Calculated properties

HSE06 ΔSCF on r2SCAN geometries run on monoclinic HfO2 (P21/c), Sc on Hf's site next to Sc on Hf's site, charge 0, atom: O with 1 O at 1.49 Å, 1 Sc at 2.10 Å and 1 Hf at 2.23 Å, 2.1 Å from the defect (remark: such values missed their lab check) finished: core-level O 1s binding-energy shift (relative to the same site in the perfect crystal) = 2.64 eV, core-level O 1s binding-energy shift (relative to the mean over O's sites in the perfect crystal) = 2.38 eV
r2SCAN ΔSCF run on amorphous In-Ga-Zn oxide (In:Ga:Zn = 1:2:1), O atom (neighbours Ga at 1.80 Å (which has 4 O), Ga at 1.85 Å (4 O), Zn at 2.11 Å (4 O); 2.68 Å from the defect) at an O vacancy holding one H (charge -1; as H on metal; the missing O was bonded to 2 Ga and 1 Zn; nearest metals Ga at 1.4 Å, Ga at 2.1 Å, Zn at 2.6 Å, Ga at 2.9 Å and Ga at 3.1 Å) (remark: not checked against measurements; a learned potential made the glass; it may ionize in a larger cell; metals trap two of the electrons, and in HSE06 such forms are almost never as stable as charge +1; without the cell's charged background, about 0.2 eV higher per unit of positive charge) finished: core-level O 1s binding-energy shift (relative to its element's mean in the defect-free film) = -0.35 eV
PBEsol ΔSCF on r2SCAN geometries run on m-ZrO2, Au_Zr, charge -1, atom: O with 1 Au at 1.96 Å and 2 Zr at 2.05 to 2.22 Å, 2.0 Å from the defect (remark: such values missed their lab check) finished: core-level O 1s binding-energy shift (relative to the same site in the perfect crystal) = 0.20 eV, core-level O 1s binding-energy shift (relative to the mean over O's sites in the perfect crystal) = -0.02 eV
r2SCAN ΔSCF run on amorphous oxide of In and Zn in the atomic ratio 1:3, O atom (neighbours Zn at 1.96 Å (which has 4 O), Zn at 1.97 Å (3 O), Zn at 2.06 Å (5 O), In at 2.18 Å (4 O); 2.49 Å from the defect) at an O vacancy holding one H (charge -1; as H on metal; the missing O was bonded to 1 In and 3 Zn; nearest metals In at 1.7 Å, Zn at 1.9 Å, Zn at 2.0 Å, Zn at 2.2 Å and Zn at 3.1 Å) (remark: not checked against measurements; a learned potential made the glass; it may ionize in a larger cell; metals trap two of the electrons, and in HSE06 such forms are almost never as stable as charge +1; without the cell's charged background, about 0.2 eV higher per unit of positive charge) finished: core-level O 1s binding-energy shift (relative to its element's mean in the defect-free film) = -0.36 eV
HSE06 ΔSCF on r2SCAN geometries run on ordered Hf0.5Zr0.5O2 (Pc), C_O-Ga_Hf associate, polar orthorhombic phase, Hf and Zr in alternate (001) planes, charge +3, on the O site with 2 Zr at 2.04 to 2.16 Å and 1 Hf at 2.13 Å, atom: O with 1 C at 1.43 Å, 1 Zr at 2.14 Å and 1 Hf at 2.26 Å, 1.4 Å from the defect (remark: such values missed their lab check) finished: core-level O 1s binding-energy shift (relative to the same site in the perfect crystal) = 1.76 eV, core-level O 1s binding-energy shift (relative to the mean over O's sites in the perfect crystal) = 1.99 eV
r2SCAN ΔSCF run on hexagonal La2O3, Zr_La-Vac_La associate, charge -2, atom: O with 1 Zr at 2.08 Å and 3 La at 2.48 to 2.92 Å, 2.1 Å from the defect (remark: such values missed their lab check) finished: core-level O 1s binding-energy shift (relative to the same site in the perfect crystal) = -0.04 eV, core-level O 1s binding-energy shift (relative to the mean over O's sites in the perfect crystal) = -0.31 eV, initial-state part of the O 1s shift (relative to the same site in the perfect crystal) = -0.23 eV, final-state (screening) part of the O 1s shift (relative to the same site in the perfect crystal) = 0.19 eV
LAK ΔSCF on r2SCAN geometries run on amorphous SiO2 between TiN(001) electrodes with 1.7 more O per nm², O atom (bonded to 1 Si at 1.59 Å and 1 Ti at 1.88 Å with an angle of 148°; 3.2 Å from the defect's centre; 2.1 Å into the amorphous SiO2 from the electrode's outer plane) at O on N's site (in the electrode's outer plane) in a stack (remark: atoms' shifts narrowly missed their lab check; one small model of the interface) finished: core-level O 1s binding-energy shift (relative to the same atom without the defect) = 0.06 eV
r2SCAN ΔSCF on HSE06 geometries run on SiO2 on 3C-SiC(001), O atom (bonded to 2 Si at 1.62 Å with an angle of 170°; 5.0 Å into the amorphous SiO2 from the interface) in a stack (remark: atoms' shifts narrowly missed their lab check; one small model of the interface) finished: core-level O 1s binding-energy shift (relative to the mean line inside the amorphous SiO2) = 0.17 eV
PBEsol ΔSCF on r2SCAN+rVV10 geometries run on α-cristobalite SiO2(101) with 4.9 single silanols per nm², O atom (in C6H15O6Si; bonded to C and Si; accepting an H bond from O; one of 3 alike) of the adsorbed product of the step O-Si(OEt)3* + O3 → O-Si(OEt)2(OCHMe-OOOH)* (earlier: Si(OEt)4 binds at O-H and loses OEt as EtOH), coverage 0.61 per nm² (remark: not checked against measurements; the product may have lower forms) finished: core-level O 1s binding-energy shift (relative to O bonded to C and Si in gaseous Si(OEt)4) = 0.81 eV
PBEsol ΔSCF on HSE06 geometries run on HfO2/SiO2 bilayer on (001) silicon, O atom (bonded to 4 Hf at 2.09 to 2.51 Å; 4.2 Å from the defect's centre; 3.6 Å into the amorphous HfO2 from the SiO2/HfO2 interface nearest the channel's upper face) at an O vacancy (charge +2; 4.5 Å into the amorphous HfO2 from the SiO2/HfO2 interface nearest the channel's upper face) in a stack (remark: atoms' shifts narrowly missed their lab check; one small model of the interface; includes a wider rearrangement of the stack; a final state kept from drawing electrons into an empty level; includes this model's interface dipole) finished: core-level O 1s binding-energy shift (relative to the mean line inside the amorphous SiO2 on the channel's upper face without the defect) = -1.05 eV, initial-state part of the O 1s shift (relative to the mean line inside the amorphous SiO2 on the channel's upper face without the defect) = 0.35 eV, final-state (screening) part of the O 1s shift (relative to the mean line inside the amorphous SiO2 on the channel's upper face without the defect) = -1.40 eV
r2SCAN ΔSCF on HSE06+D3(BJ) geometries run on a-HfO2/1L-MoS2 heterostructure, O atom (bonded to 3 Hf at 2.02 to 2.25 Å; 1.9 Å from the defect's centre; 4.9 Å into the amorphous HfO2 from the interface) at an O vacancy (charge +2; 5.1 Å into the amorphous HfO2 from the interface) in a stack (remark: atoms' shifts narrowly missed their lab check; one small model of the interface; includes a wider rearrangement of the stack) finished: core-level O 1s binding-energy shift (relative to the mean line inside the amorphous HfO2 without the defect) = 0.92 eV
r2SCAN ΔSCF on HSE06 geometries run on relaxed-Si0.25Ge0.75(001)/SiO2 heterostructure, O atom (bonded to 2 Si at 1.60 to 1.66 Å with an angle of 134°; 3.4 Å from the defect's centre; 1.5 Å into the amorphous SiO2 from the interface) at a Ge dangling bond (backed by two Ge and one Si) (charge -1; 0.3 Å into the Si0.25Ge0.75 from the interface) in a stack (remark: atoms' shifts narrowly missed their lab check; one small model of the interface; the alloy is an ordered stand-in) finished: core-level O 1s binding-energy shift (relative to the mean line inside the amorphous SiO2 without the defect) = -1.49 eV
LAK ΔSCF on r2SCAN geometries run on In2O3 in the amorphous phase, O atom (neighbours In at 2.15 Å (which has 6 O), In at 2.16 Å (5 O), In at 2.19 Å (5 O), In at 2.33 Å (4 O); 2.47 Å from the defect) at an O vacancy holding two H (charge 0; as two H on metals; the missing O was bonded to 4 In; nearest metals In at 2.0 Å, In at 2.2 Å, In at 2.3 Å, In at 2.4 Å and In at 3.3 Å) (remark: not checked against measurements; a learned potential made the glass) finished: core-level O 1s binding-energy shift (relative to its element's mean in the defect-free film) = 0.00 eV
HSE06 ΔSCF on HSE06+D3(BJ) geometries run on amorphous HfO2 on monolayer WSe2, O atom (bonded to 3 Hf at 2.08 to 2.21 Å; 3.9 Å from the defect's centre; 2.8 Å into the amorphous HfO2 from the interface) at an O vacancy (charge 0; 1.5 Å into the amorphous HfO2 from the interface) in a stack (remark: atoms' shifts narrowly missed their lab check; one small model of the interface) finished: core-level O 1s binding-energy shift (relative to the same atom without the defect) = -0.11 eV
HSE06 ΔSCF on r2SCAN geometries run on amorphous In-Zn oxide (In:Zn = 2:1), O atom (neighbours In at 2.04 Å (which has 5 O), In at 2.15 Å (4 O), In at 2.18 Å (5 O); 3.32 Å from the defect) at an O vacancy holding one H (charge -1; as H on metal; the missing O was bonded to 3 In and 1 Zn; nearest metals In at 1.9 Å, In at 2.1 Å, In at 2.6 Å, Zn at 2.7 Å and In at 2.9 Å) (remark: not checked against measurements; a learned potential made the glass; it may ionize in a larger cell; metals trap two of the electrons, and in HSE06 such forms are almost never as stable as charge +1; without the cell's charged background, about 0.2 eV higher per unit of positive charge) finished: core-level O 1s binding-energy shift (relative to its element's mean in the defect-free film) = -0.59 eV
r2SCAN ΔSCF run on amorphous oxide of Ga and Zn in the atomic ratio 1:2, O atom (of a hydroxyl; neighbours Zn at 1.91 Å (which has 4 O), Zn at 2.03 Å (4 O), Zn at 2.19 Å (5 O); H at 1.027 Å; 1.03 Å from the defect) at interstitial H (charge -1; as a hydroxyl; nearest metals Zn at 2.2 Å, Zn at 2.4 Å, Zn at 2.5 Å, Zn at 2.6 Å and Zn at 2.7 Å) (remark: a learned potential made the glass; metals trap two of the electrons, and in HSE06 such forms are almost never as stable as charge +1; includes a lasting rearrangement of the glass; without the cell's charged background, about 0.2 eV higher per unit of positive charge) finished: core-level O 1s binding-energy shift (relative to its element's mean in the defect-free film) = 0.49 eV
r2SCAN ΔSCF on r2SCAN+rVV10 geometries run on hydroxylated anatase TiO2(001) slab with 4.7 terminally bound OH per nm² of surface, O atom (in C2H7O3Ti; bonded to C and Ti) of the adsorbed product of the step O-Ti(OMe)3* + H2O → O-Ti(OH)(OMe)2* + MeOH (earlier: Ti(OMe)4 monomer binds at O-H and loses OMe as MeOH), adsorbed at a surface density of 0.78 × 10¹⁴ per cm² (remark: not checked against measurements; the real surface's full reconstruction is left out; the product may have lower forms) finished: core-level O 1s binding-energy shift (relative to O bonded to C and Ti in gaseous Ti(OMe)4) = -0.10 eV, initial-state part of the O 1s shift (relative to O bonded to C and Ti in gaseous Ti(OMe)4) = 1.15 eV, final-state (screening) part of the O 1s shift (relative to O bonded to C and Ti in gaseous Ti(OMe)4) = -1.25 eV
LAK ΔSCF on r2SCAN geometries run on amorphous oxide with a metal composition of In:Ga:Zn = 1:1:2, O atom (neighbours Zn at 1.90 Å (which has 3 O), Ga at 1.90 Å (4 O), Zn at 2.02 Å (4 O); 3.12 Å from the defect) at an O vacancy with one H 3.7 Å away (charge -1; as H on metal; the missing O was bonded to 2 Ga and 1 Zn; the metals nearest to the vacant site are Zn at 1.4 Å, In at 1.9 Å, Zn at 2.3 Å, Ga at 3.0 Å and Zn at 3.3 Å) (remark: not checked against measurements; a learned potential made the glass; metals trap two of the electrons, and in HSE06 such forms are almost never as stable as charge +1; without the cell's charged background, about 0.2 eV higher per unit of positive charge) finished: core-level O 1s binding-energy shift (relative to its element's mean in the defect-free film) = 0.02 eV
LAK ΔSCF on r2SCAN geometries run on amorphous oxide of In and Ga in the atomic ratio 2:1, O atom (neighbours Ga at 1.97 Å (which has 4 O), In at 2.17 Å (5 O), In at 2.22 Å (6 O), In at 2.24 Å (5 O); 2.65 Å from the defect) at an O vacancy (charge 0; the missing O was bonded to 4 In; nearest metals In at 1.8 Å, In at 1.9 Å, In at 2.4 Å, In at 2.5 Å and Ga at 3.5 Å) (remark: not checked against measurements; a learned potential made the glass) finished: core-level O 1s binding-energy shift (relative to its element's mean in the defect-free film) = 0.69 eV
PBEsol ΔSCF on r2SCAN+rVV10 geometries run on pristine Cu(100), O atom (bonded to C, and to Cu of the surface) of intact adsorbed HCOOH, adsorbed at a surface density of 0.99 × 10¹⁴ per cm² (remark: not checked against measurements) finished: core-level O 1s binding-energy shift (relative to O bonded to C in gaseous HCOOH, after adding the adsorbate-free surface's work function) = -1.92 eV
HSE06 ΔSCF on r2SCAN geometries run on InGaZnO4 (amorphous, quench rate = 3 K/ps), O atom (neighbours Ga at 1.87 Å (which has 4 O), In at 2.15 Å (6 O), In at 2.16 Å (4 O); 2.44 Å from the defect) at interstitial H (charge -1; as H on metal; nearest metals Ga at 1.8 Å, In at 1.9 Å, Ga at 2.6 Å, In at 2.8 Å and Zn at 3.5 Å) (remark: not checked against measurements; a learned potential made the glass; usually not the lowest form at this charge; includes a lasting rearrangement of the glass; without the cell's charged background, about 0.2 eV higher per unit of positive charge) finished: core-level O 1s binding-energy shift (relative to its element's mean in the defect-free film) = -0.65 eV
HSE06 ΔSCF run on amorphous Al2O3 on amorphous SiO2, O atom (bonded to 1 Si at 1.70 Å and 2 Al at 1.78 to 1.86 Å; 4.0 Å from the defect's centre; 0.6 Å into the amorphous Al2O3 from the interface) at an O vacancy with added 2 H (charge +4; 2.4 Å into the amorphous Al2O3 from the interface) in a stack (remark: atoms' shifts narrowly missed their lab check; one small model of the interface; includes a wider rearrangement of the stack; an unsure alignment; atoms move off their sites; the passivant doesn't stay bonded at the defect) finished: core-level O 1s binding-energy shift (relative to the mean line inside the amorphous Al2O3 without the defect) = 2.35 eV
PBEsol ΔSCF on HSE06 geometries run on HfO2/SiO2 on strained Si0.5Ge0.5(001) lattice-matched in plane to Si, O atom (bonded to 2 Si at 1.60 Å with an angle of 157°; 3.0 Å into the amorphous SiO2 from the SiO2/HfO2 interface nearest the channel's upper face) in a stack (remark: atoms' shifts narrowly missed their lab check; one small model of the interface; the alloy is an ordered stand-in) finished: core-level O 1s binding-energy shift (relative to the mean line inside the amorphous SiO2 on the channel's upper face) = -0.06 eV, initial-state part of the O 1s shift (relative to the mean line inside the amorphous SiO2 on the channel's upper face) = -0.18 eV, final-state (screening) part of the O 1s shift (relative to the mean line inside the amorphous SiO2 on the channel's upper face) = 0.12 eV
r2SCAN ΔSCF on HSE06 geometries run on Al2O3/GaN(0001) stack, O atom (bonded to 3 Al at 1.79 to 1.99 Å; 2.6 Å from the defect's centre; 1.6 Å into the amorphous Al2O3 from the interface at the N face (000-1) of GaN) at interstitial H (charge -1; 3.2 Å into the amorphous Al2O3 from the interface at the N face (000-1) of GaN) in a stack (remark: atoms' shifts narrowly missed their lab check; one small model of the interface; the glass has partly ordered; includes a wider rearrangement of the stack) finished: core-level O 1s binding-energy shift (relative to the same atom without the defect) = -0.81 eV
HSE06 ΔSCF on r2SCAN geometries run on amorphous oxide with a metal composition of In:Ga:Zn = 3:2:1, random atom, pristine structure (remark: not checked against measurements; a learned potential made the glass) finished: core-level O 1s binding-energy shift (relative to its element's mean in the defect-free film, mean over the 4 sites where it's bonded to 2 In, 1 Ga and 1 Zn) = 0.23 eV, core-level O 1s binding-energy shift (relative to its element's mean in the defect-free film, mean over the 3 sites where it's bonded to 2 In and 1 Zn) = -0.41 eV, core-level O 1s binding-energy shift (relative to its element's mean in the defect-free film, mean over the 7 sites where it's bonded to 3 In and 1 Ga) = 0.01 eV, core-level O 1s binding-energy shift (relative to its element's mean in the defect-free film, mean over the 5 sites where it's bonded to 3 In and 1 Zn) = -0.11 eV, core-level O 1s binding-energy shift (relative to its element's mean in the defect-free film, mean over the 5 sites where it's bonded to 4 In) = -0.26 eV, core-level O 1s binding-energy shift (relative to its element's mean in the defect-free film, mean over the 3 sites where it's bonded to 1 In and 2 Ga) = -0.42 eV